DFT results

pristine RuAl(110), surface Ru atom (bonded to 6 Al and 4 Ru, and to Ta and Cl of the adsorbate; 0.1 Å above the adsorbate-free surface's top heavy atom; one of 2 alike) beside reacted TaCl5 (split into Cl4Ta (on Al and Ru) and Cl (on Al and Ru)), surface coverage 1.00 nm⁻² by RPBE ΔSCF on r2SCAN+rVV10 geometries (remark: its lab check passed, but had no case like this; its calibration, in a metal, may not carry over; other products may be lower) => Ru 3d5/2 binding energy (referenced to the Fermi level, calibrated to one measured line) 279.21 eV